According to r2SCAN meta-GGA, beta-Li2SO4 (T = 300 K) has a lattice thermal conductivity of 5.2 W/(m K), an isotopically pure lattice thermal conductivity of 5.3 W/(m K), a lattice thermal conductivity in 100 nm grains of 3.8 W/(m K), a lattice thermal diffusivity of 2.3 mm²/s and a heat capacity weighted anharmonic linewidth percent of frequency of 1.8.
According to r2SCAN + spin-orbit coupling, Ni10NbY in No. 47 has a magnetic anisotropy constant of 0.0053 MJ/m³ and a magnetic anisotropy energy of 0.0005 meV per magnetic atom.
At the r2SCAN with HSE06 band edges level, Te on V's site in LiVO2(TeO3) in P212121 (in the growth that favours it most) shows a formation energy with Fermi level at valence band top (charge +1) of -1.02 eV, a formation energy with Fermi level at valence band top (charge 0) of 1.42 eV and a formation energy with Fermi level at valence band top (charge -1) of 3.25 eV.
According to r2SCAN meta-GGA, LaPt3Ge in Cmcm has a field gradient Vzz (La) of -0.99 ×10²¹ V/m², a field gradient's asymmetry (La) of 0.50, a quadrupole coupling size (La) of 4.92 MHz and a highest NQR line (La) of 1.03 MHz.